Calculated properties

Task: estimate the r2SCAN result for a Ga atom (bonded to 4 O; 2.91 Å from the defect) at an O vacancy holding two H (charge +2; as one H on metal and a hydroxyl; the missing O was bonded to 2 In and 1 Ga; nearest metals Ga at 1.9 Å, In at 2.3 Å, In at 2.4 Å, In at 3.4 Å and Ga at 3.5 Å) in amorphous In-Ga-O with In:Ga = 1:2 (remark: such values missed their lab check; a learned potential made the glass; includes a lasting rearrangement of the glass).
Answer: C_Q (e²qQ/h) of ⁷¹Ga 8.1 MHz and η (EFG) 0.74

Task: estimate the HSE06 result for an O vacancy holding one H (charge 0; as H on metal; the missing O was bonded to 2 In, 1 Ga and 1 Zn; nearest metals Ga at 1.8 Å, Zn at 2.0 Å, In at 2.3 Å, In at 3.6 Å and In at 3.7 Å) in InGaZnO4 (amorphous, quench rate = 270 K/ps) (remark: not checked against measurements; a learned potential made the glass).
Answer: relative energy referenced to the average of the two adjacent charge states (if positive, not stable at any Fermi level) 1.07 eV

Task: estimate the r2SCAN result for a •In≡P2O dangling bond with an added Cl, near the HfO2/InP(001) interface with In termination (interface 2: InP(001)/HfO2, lower InP face, cation termination, 1.0 Å into InP) (remark: one site in one model; a lower structure may be missing; the passivant also bonds to other atoms; the same calculation in HSE06 missed its lab check).
Answer: (+2/0) charge transition level above the VBM of InP 0.15 eV

Q: What does RPBE give for Ge diffusion along the coincidence interface of Cu(111) with N-terminated WC-type TaN(0001) (4:3 lattice match, 30° rotation, strains of -0.6% and -0.6% in TaN) (remark: the same calculation in r2SCAN missed its lab check; an idealized interface)?
A: The migration barrier of the Ge_Cu–V_Cu complex in the [-101] direction is 0.71 eV and the migration barrier of the Ge_Cu–V_Cu complex in the [1-21] direction is 0.71 eV.